First-principles data

[GGA-PBE] B₄PN₃, two-dimensional structure: computed band gap = 2.81 eV
[HSE06@PBE] Y2AlGaO6 (R-3): computed band gap = 6.87 eV